DFT results

compound & symmetry & case & theory & remark & result \\
\hline
indium gallium oxide (amorphous, 1 In per 2 Ga) & - & O atom (bonded to 2 In and 2 Ga; 2.60 Å from the defect) at an O vacancy (charge 0; the missing O was bonded to 3 In and 1 Ga; nearest metals In at 1.7 Å, Ga at 2.1 Å, In at 2.3 Å, In at 2.4 Å and Ga at 3.0 Å) & HSE06 on r²SCAN geometries & such values missed their lab check; a learned potential made the glass; the sign means little, as η is near 1 & nuclear quadrupole coupling constant C_Q of ¹⁷O -2.21 MHz \\
molybdenum (Mo) & Im$\bar{3}$m, cubic & complex of substitutional Ti_Mo with off-centre F_Mo, supercell of 108 sites, pair distance 2.06 Å, ideal sites 3.15 Å apart, 4 shared host neighbours, F with 4 neighbouring Mo & r²SCAN & this method missed its lab check on indium's pairs in Cu and Ag; may include binding to the vacancy beside F & E$_b$ (positive if bound) 0.363 eV \\
Ta_3 on clean Ge(100)-p(2×2) with buckled dimers & - & most stable structure found, including reactions with the surface & rev-vdW-DF2 & the same calculation in r2SCAN+rVV10 missed its lab check; may include a change of the surface itself; an atom lies within the surface; the lowest form lies wholly beneath the top layer; it reacts with the surface, and a lower structure may well be missing & energy per atom to break the cluster up completely into isolated adatoms on the surface 0.11 eV \\
the reaction MoH2Cp2(g) + 2 SiH3CH3(g) → MoSi2(s) + 12/5 CpH(g) + 24/5 H2(g) & - & - & rev-vdW-DF2 & this method missed its lab check, putting depositions too far uphill & ZPE-uncorrected reaction energy (electronic energies only) 0.31 eV; Gibbs free energy of reaction at 200 °C and 1 bar partial pressure of each gas -2.35 eV; Gibbs free energy of reaction at 300 °C and 1 bar partial pressure of each gas -2.83 eV; Gibbs free energy of reaction at 400 °C and 1 bar partial pressure of each gas -3.31 eV \\